{"compound": "PbSn2Ba6Ge3", "space_group": "C2, no. 5", "method": "GGA-PBEsol", "energy of formation [eV/atom]": -0.66}
{"compound": "YLaMg4", "space_group": "F-43m, no. 216", "method": "WC", "energy of formation [eV/atom]": -0.10}
{"compound": "NiLaN", "space_group": "P42/mmc, no. 131", "method": "GGA-PBEsol", "energy of formation [eV/atom]": -0.92}
{"compound": "Bi2ScLi3", "space_group": "P-3m1, no. 164", "method": "HSE", "energy of formation [eV/atom]": -0.71}
{"compound": "GaZn3", "space_group": "I4/mmm, no. 139", "method": "r²SCAN", "energy of formation [eV/atom]": 0.07}
{"compound": "NbTaAu2Ag4Se8", "space_group": "P-4m2, no. 115", "method": "r²SCAN", "energy of formation [eV/atom]": -0.45}
{"compound": "In3PAsSb", "space_group": "P3m1, no. 156", "method": "GGA-PBEsol", "energy of formation [eV/atom]": -0.12}
{"compound": "CuRhLa2C", "space_group": "P4/mmm, no. 123", "method": "HSE", "energy of formation [eV/atom]": -0.39}
{"compound": "In2Ni2Sb", "space_group": "P-3m1, no. 164", "method": "HSE", "energy of formation [eV/atom]": -0.16}
{"compound": "MgCd5", "space_group": "P-62m", "method": "HSE", "energy of formation [eV/atom]": -0.05}
{"compound": "Ca2SeTe", "space_group": "P-6m2, no. 187", "method": "RPA@r²SCAN", "energy of formation [eV/atom]": -1.86}
{"compound": "Sn2CdPbSb4", "space_group": "I-4, no. 82", "method": "rev-vdW-DF2", "energy of formation [eV/atom]": 0.11}
{"compound": "MoPd3", "space_group": "P63/mmc", "method": "HSE", "energy of formation [eV/atom]": -0.02}
{"compound": "GeSbSe3", "space_group": "R-3, no. 148", "method": "r²SCAN+rVV10", "energy of formation [eV/atom]": -0.28}
{"compound": "GaCa3N", "space_group": "Pm-3m, no. 221", "method": "GGA-PBEsol", "energy of formation [eV/atom]": -0.65}
{"compound": "HgCd2S2Te", "space_group": "Imm2, no. 44", "method": "mBEEF", "energy of formation [eV/atom]": -0.51}
{"compound": "Ga4PBi2Sb", "space_group": "R3m, no. 160", "method": "r²SCAN+SOC", "energy of formation [eV/atom]": -0.10}
{"compound": "TaGaO4", "space_group": "C2/m, no. 12", "method": "r²SCAN+D3(BJ)", "remark": "doubtful: it includes the strain energy of another functional's geometry", "energy of formation [eV/atom]": -2.69}
{"compound": "Sn8SSe3Te4", "space_group": "R-3m, no. 166", "method": "GAM", "energy of formation [eV/atom]": -0.23}
{"compound": "Hg6CdTe7", "space_group": "R3m, no. 160", "method": "BEEF-vdW", "energy of formation [eV/atom]": -0.10}
{"compound": "Mo2V4N3", "space_group": "C2, no. 5", "method": "LDA", "energy of formation [eV/atom]": -1.04}
{"compound": "Ge7S3Se4", "space_group": "R3m, no. 160", "method": "optPBE-vdW", "remark": "doubtful: it includes the strain energy of another functional's geometry", "energy of formation [eV/atom]": -0.26}
{"compound": "InPSSe3", "space_group": "P1, no. 1", "method": "GGA-PBEsol", "energy of formation [eV/atom]": -0.27}
{"compound": "Zn4Zr4CdMg3", "space_group": "I4mm, no. 107", "method": "r²SCAN", "energy of formation [eV/atom]": -0.15}
{"compound": "MgZnGa4O8", "space_group": "R3m", "method": "vdW-DF-cx", "remark": "doubtful: it includes the strain energy of another functional's geometry", "energy of formation [eV/atom]": -2.09}
{"compound": "Sn2HfSiS2Se6", "space_group": "Cm", "method": "r²SCAN+D3(BJ)", "energy of formation [eV/atom]": -0.69}
{"compound": "SnSi4C3Ge2", "space_group": "Cm", "method": "GGA-PBEsol", "energy of formation [eV/atom]": 0.23}
{"compound": "Mo5TiSb2", "space_group": "P-4m2, no. 115", "method": "r²SCAN", "energy of formation [eV/atom]": -0.10}
{"compound": "Pd4Ru2Sc3Zr3", "space_group": "I4/mmm, no. 139", "method": "MACE-MPA-0 (machine-learned potential)", "energy of formation [eV/atom]": -0.73}
{"compound": "RuMoCN", "space_group": "Amm2", "method": "r²SCAN+SOC", "energy of formation [eV/atom]": 0.11}
{"compound": "NiTi2", "space_group": "I4/mmm, no. 139", "method": "r²SCAN", "energy of formation [eV/atom]": -0.29, "experiment": "NiTi2 (Fd-3m): formation enthalpy -83.68 kJ/mol (298 K)"}
{"compound": "ZrHfY2N2O4", "space_group": "C2, no. 5", "method": "MS1", "remark": "doubtful: it includes the strain energy of another functional's geometry", "energy of formation [eV/atom]": -2.91}